Simulation summary

## lanthanum orthoantimonate (LaSbO4) (C2/c, no. 15), (001) facet, 4.1 Å film
PBEsol results
electron affinity (EA): 3.36 eV

## K3BiO4 (P-1), (100) surface, 12.1 Å film
HISS+SOC results
calculated smallest valence-to-conduction band gap at the same k-point: 3.574 eV

## CoMoP2 (P63/mmc, no. 194)
PET-OMat-S (machine-learned potential) results
enthalpy of formation: -0.62 eV atom⁻¹

## Ti2Pd3(010) surface (Cmcm, no. 63), 7.0 Å film
PBEsol results
work function: 4.40 eV

## Sc3As2Te (P63/mmc, no. 194), Te_Sc⁰ (next to 3 As and 3 Te), 48-atom cell
HSE12 results
density of states within about 0.4 eV of the Fermi energy: 0.255 states/eV per atom

## HNiOCl(11-20) surface (P63mc, no. 186), 5.0 Å film
HSE06 results
net spin moment: 0.50 μB/atom

## Hf3Ge2 (P4/mbm, no. 127), Pt_Ge, 1 in 12
OFR2 results
remark: doubtful: it includes the strain energy of another functional's geometry
substitution energy: 0.05 eV

## TiTaCN (R3m, no. 160), V_C⁰, 28-atom cell, from the pure elements
rSCAN results
remark: doubtful: it includes the strain energy of another functional's geometry
energy of formation: 1.61 eV

## Mg6Pd5Sn (C2/m, no. 12), N_i⁰, 24-atom cell
PBEsol results
density of states within about 0.4 eV of the Fermi energy: 0.320 states/eV per atom

## Y2Sb, slab model of the (001) surface, about 8 Å thick, with Er for the outermost Y
PBEsol results
work function: 2.57 eV

## Y2AuCuSi2 (P-6m2, no. 187)
LDA results
density of states within about 0.4 eV of the Fermi energy: 0.496 states/eV per atom

## Sc10Sn3Sb3 (P31m, no. 157), In_Sb, 1 in 9
PBEsol results
substitution energy: 1.33 eV